DFT results

Crystal; System; Functional; Remark; Stable charge with the Fermi level at the VBM of monolayer MoS2 [e]; Stable charge with the Fermi level at the CBM of monolayer MoS2 [e]
S vacancy plus N close to the interface between amorphous Al₂O₃ and a MoS₂ monolayer; d = 1.5 Å from interface 1 into ML MoS₂; TASK; "one site in one model; shallow levels aren't counted"; 1; -1